First-principles data

Se₄Sn₅Te in #71 / TASK / calculated band gap: 0.00 eV [lab value: SnSe0.8Te0.2 (alloy, Pnma): optical gap = 0.6 eV (298 K, Te content approximately 20%, near solubility limit)]